Calculated properties

| crystal | space group | method | linear-response MFA antiferromagnetic transition temperature T_N [K] |
|---|---|---|---|
| CsFeF4 | No. 129 | r2SCAN linear response, mean field | 451 |
| SrYFeO4 | Pmma | r2SCAN linear response, mean field | 1167 |